First-principles data

Q: What does rev-vdW-DF2 give for InCp adsorbed on bare Cu(111) (intact molecule, surface coverage 1.14 nm^-2)?
A: The minimum In-Cu distance between adsorbate In and surface Cu is 2.67 Å.